compound  symmetry  method  formation energy [eV per atom]
Sr2RuCu3Ge4 (strontium ruthenium copper germanide)  P-4m2, #115  DFT (r2SCAN)  -0.37
Nb-V-W compound Nb3V2W2  C2/m, #12  DFT (r2SCAN)  0.01
RbLiY2O4  Cmcm  DFT (r2SCAN)  -3.07
Ba2SrGe2 (barium strontium germanide)  Immm, #71  DFT (r2SCAN)  -0.59
Ba3NpZr2O9  P-3m1  DFT (r2SCAN)  -3.52
Y5Te3 (yttrium telluride)  P63/mcm, #193  r2SCAN+rVV10  -1.11
Ba4Rh  Cmce  r2SCAN+rVV10  -0.17
Hf-Cu-Zn compound HfCu6Zn5  Cmmm, #65  DFT (r2SCAN)  -0.09
Cs2CeAs2O6  C2/m, #12  r2SCAN+rVV10  -2.19
Cu-Zn-In compound Cu5Zn7In  Imm2, #44  DFT (r2SCAN)  -0.05
Hf-Zr-Ga compound Hf2Zr3Ga3  P63/mcm, #193  DFT (r2SCAN)  -0.56
Fr2LiIr(CN)6  Fm-3m  DFT (r2SCAN)  -0.31
AgMnScCl6 (silver manganese scandium chloride)  P-31c, #163  r2SCAN+U  -1.76
V4Ru5Cu  P4/mmm  DFT (r2SCAN)  -0.27
C12H16ClCuN4O5  P-1, #2  r2SCAN+rVV10  -0.13
RbAg2TaBr8 (rubidium silver tantalum bromide)  P-1, #2  r2SCAN+rVV10  -0.95
K6ZnF12 (potassium zinc fluoride)  R-3, #148  DFT (r2SCAN)  -2.30
Ba-Ir-Au-Zn compound Ba8IrAu2Zn  P2/m, #10  DFT (r2SCAN)  -0.37
LiNd4AgO8 (lithium neodymium silver oxide)  Cmmm, #65  DFT (r2SCAN)  -2.87
La-Rh-Ir compound La8Rh2Ir3  C2/m, #12  DFT (r2SCAN)  -0.69
Na2LiCrCl6  R3  r2SCAN+U  -1.79
Zr2Au2Ga3  Cmcm  DFT (r2SCAN)  -0.51
Hf-Co-Ni-Pt compound HfCoNiPt  Pmmm, #47  DFT (r2SCAN)  -0.61
Ca2GdTaO6 (calcium gadolinium tantalum oxide)  Pc, #7  DFT (r2SCAN)  -3.43